Calculated properties

Q: What does PBEsol give for titanium-doped tetragonal-phase Hf0.5Zr0.5O2 (P42/nmc), doping level 12.5% of cation sites (film constrained in plane to the (111) net of the polar phase, biaxially strained by +2%, own lowest-energy orientation, alloy modeled by one Hf14Zr14Ti4O64 SQS) (remark: not checked against measurements; the tetragonal cell is distorted, and is tetragonal only on average)?
A: The tr(ε∞)/3 is 5.46.

Task: estimate the r2SCAN on HSE06 geometries result for a defect pair of the H interstitial and a W-on-Hf substitution (H_{i}–W_{Hf}) in monoclinic HfO2 (P2_1/c, #14) (charge 0, spin 1/2, about C1 symmetry, nucleus: Hf with 7 O at 2.04 to 2.25 Å, 3.31 Å from the atom with the most spin) (remark: hardly checked against measurements for such a metal; the isotropic part lacks core polarization).
Answer: A_iso(¹⁷⁷Hf) 6.55 MHz and ¹⁷⁷Hf dipolar HFC A_dip (A∥ = A_iso + 2A_dip) 0.32 MHz

Task: estimate the r2SCAN result for one Ar atom captured by the N monovacancy in ZrN (Fm-3m, #225) (Ar with 6 Zr and 12 N neighbors).
Answer: Ar vibrational energy ħω (lowest of three modes, frozen host lattice) 29 meV, second-lowest of the three local vibrational mode energies of Ar (host atoms fixed) 29 meV and highest of the three localised-mode energies of argon (frozen host) 29 meV

Task: estimate the PBE0-D3(BJ)//ωB97X-D3(BJ) result for the gas-phase reaction Hf(N(CH3)2)3Cp + cyclo[OSiH2OSiH2] → Hf(OSiH2OSiH2(cyclo[CHCHCHCHCH]))(N(CH3)2)3 (second reactant: a molecular model of a siloxane ring of two Si; surface modeled: silica) (remark: not checked against measurements).
Answer: molar reaction enthalpy ΔrH at T = 298 K -81.9 kJ/mol

Task: estimate the harmonic transition-state theory on rev-vdW-DF2 result for the reaction TiCpCl3* + SiI3* → TiCpCl2* + SiClI3* on Si-terminated C49-TiSi2(021) (axes a < c < b) (remark: this method missed its lab check on barriers; an adsorbed state has a lower form, perhaps behind a barrier; the surface itself rearranges; an adsorbate has partly split; only an estimate, as no saddle converged; further bonds break past the saddle).
Answer: log10 k_fwd (s⁻¹ per site, unit coverages) at 200 °C 6.0, log10 k_fwd (s⁻¹ per site, unit coverages) at 300 °C 7.1 and log10 k_fwd (s⁻¹ per site, unit coverages) at 400 °C 7.8

Task: estimate the r2SCAN result for an O atom (bonded to 1 In and 2 Ga; 3.93 Å from the defect) at an O vacancy (charge 0; the missing O was bonded to 1 In and 2 Ga; nearest metals Ga at 1.8 Å, In at 1.8 Å, Ga at 2.6 Å, Ga at 3.3 Å and Ga at 3.3 Å) in amorphous multicomponent oxide with In, Ga and Zn cations in a mole ratio of 1:4:1 (remark: not checked against measurements; a learned potential made the glass; with the core hole its sign may differ).
Answer: initial-state chemical shift of the O 1s binding energy from its mean in the defect-free film -0.31 eV and initial-state O 1s core-level binding energy shift relative to the same atom in the defect-free structure -0.11 eV

Q: What does r2SCAN+rVV10 give for a threefold-coordinated Si atom with one dangling bond and three C neighbours, near the interface between Al2O3 and 4H-SiC(0001) (0.8 Å into the 4H-SiC from interface 1, the Si face, (0001), of 4H-SiC against Al2O3, total charge 0, reaction: Si• + NH3 → Si-NH2 + H) (remark: one path at one site in one model; an end point may not be fully relaxed; the climb out of an intermediate well exceeds this barrier; more than one step, with one saddle converged; not checked against measurements)?
A: The reverse energy barrier is 1.18 eV.

Task: estimate the rev-vdW-DF2 on r2SCAN+rVV10 geometries result for single N2 molecule + free-standing graphene with a 6-atom, single-hexagon pore (remark: r2SCAN+rVV10 missed its lab check on the few such cases measured; the molecule can also react with the sheet).
Answer: physical adsorption energy (negative = energetically favorable) -0.110 eV

Task: estimate the r2SCAN result for an H atom (of a hydroxyl; nearest O at 0.971 and 2.40 Å; its O has In at 2.08 Å (which has 5 O), In at 2.29 Å (6 O), In at 2.44 Å (6 O)) at interstitial H (charge -1; as a hydroxyl; nearest metals In at 2.6 Å, In at 2.7 Å, In at 3.2 Å, In at 3.2 Å and In at 3.4 Å) in amorphous ternary oxide containing indium and zinc in a mole ratio of 1 to 1 (remark: such values missed their lab check, which had only other elements; a learned potential made the glass; it may ionize in a larger cell; metals trap two of the electrons, and in HSE06 such forms are almost never as stable as charge +1).
Answer: ²H QCC (C_Q) 0.285 MHz and quadrupolar asymmetry parameter ηQ 0.02

Q: What does r2SCAN give for an O atom (bonded to 1 In and 2 Ga; 2.68 Å from the defect) at an O vacancy (charge +2; the missing O was bonded to 3 Ga; nearest metals Ga at 2.1 Å, Ga at 2.3 Å, Ga at 2.7 Å, Ga at 2.7 Å and Ga at 3.8 Å) in amorphous ternary oxide containing indium and gallium in a mole ratio of 1 to 5 (remark: not checked against measurements; a learned potential made the glass; without the cell's charged background, about 0.2 eV higher per unit of positive charge; with the core hole its sign may differ)?
A: The initial-state chemical shift of the O 1s binding energy from its mean in the defect-free film is 0.09 eV and the initial-state O 1s core-level binding energy shift relative to the same atom in the defect-free structure is 0.18 eV.

Q: What does r2SCAN give for Sc-substituted polar orthorhombic HfO2 with Sc on 12.5% of cation sites and 3.12% of the O sites vacant to compensate it (film constrained in plane to the (001) net of the polar phase, biaxially strained by +2%, own lowest-energy orientation, alloy modeled by one Hf28Sc4O62 SQS) (remark: not checked against measurements)?
A: The energy relative to the polar orthorhombic Pca2_1 film is -12.3 meV per formula unit.

Task: estimate the r2SCAN+rVV10 result for a shorted MIM capacitor with a wurtzite Al0.67Sc0.33N(0001) dielectric and Mo(110) electrodes (8 cation planes thick, ordered alloy with zigzag chains of the rarer cation, bcc Mo strained to fit the film, abrupt single-domain model, polarized from bottom to top, with one N moved from the film's outermost layer into the electrode at the top interface, one per 83 Å², neutral cell, planes counted from the interface that the polarization points away from) (remark: not checked against measurements).
Answer: out-of-plane polar cation–anion displacement δz in cation plane 7 0.51 angstrom and out-of-plane polar cation–anion displacement δz in cation plane 8 0.60 angstrom